DFT results

formula	space group	theory	remark	formation energy [eV per atom]
SrCa3Zn2	P4/mmm	r2SCAN	-	-0.1
ordered PbS₀.₇₅Se₀.₂₅	P2₁/m, No. 11	LDA	doubtful: it includes the strain energy of another functional's geometry	-0.6